a-InGaZnO4, O atom (bonded to 1 In, 1 Ga and 1 Zn; to 2 In and 1 Zn without the defect; 3.65 Å from the defect) at an O vacancy (charge 0; the missing O was bonded to 2 In, 1 Ga and 1 Zn; nearest metals In at 2.0 Å, In at 2.1 Å, Ga at 2.4 Å, Zn at 2.4 Å and In at 3.2 Å)
functional: HSE06 on r2SCAN geometries
remark: such values missed their lab check; a learned potential made the glass; the sign means little, as η is near 1
quadrupole coupling C_Q of ¹⁷O: 5.46 MHz